Calculated properties

| compound | system | method | remark | isotropic ¹⁷O hyperfine constant a_iso [MHz] | oxygen-17 principal hyperfine parameter A of smallest magnitude [MHz] | intermediate-magnitude principal value of the ¹⁷O hyperfine tensor [MHz] | ¹⁷O hyperfine tensor eigenvalue of greatest magnitude [MHz] |
|---|---|---|---|---|---|---|---|
| amorphous InGaZnO4 | O atom (neighbours Ga at 1.86 Å (which has 4 O), Ga at 1.96 Å (5 O), Zn at 2.09 Å (4 O), In at 2.61 Å (5 O); 3.42 Å from the defect) at an O vacancy holding two H (charge +1; as H2; the missing O was bonded to 2 In and 1 Ga; nearest metals In at 2.1 Å, Ga at 2.3 Å, In at 3.0 Å, Ga at 3.7 Å and Ga at 3.8 Å) | r²SCAN | not checked against measurements; a learned potential made the glass; it may ionize in a larger cell; this form is never the stable one in HSE06 | -69.3 | -63.8 | -63.9 | -80.0 |